{"compound": "ScSe", "system": "(110) film, about 12 Å thick, with S for the outermost Se", "method": "GGA-PBEsol", "work function Φ [eV]": 2.76}
{"compound": "HfSeS", "space_group": "Cm, no. 8", "system": "Sb_Se (site 1 of 2), 11.1% Sb-doped", "method": "PBE0", "calculated HOMO-LUMO gap [eV]": 0.000}
{"compound": "PtCdF₆", "space_group": "R-3, no. 148", "system": "V_Pt (q = 0), 32-site supercell", "method": "LDA", "net magnetic moment of the simulation cell (spin only) [μB]": 3.986, "largest on-site spin moment [μB]": 0.301}
{"compound": "Ga₃AlAs₃P", "space_group": "R3m, no. 160", "method": "GW (G0W0@PBE)", "calculated E_gap [eV]": 1.70}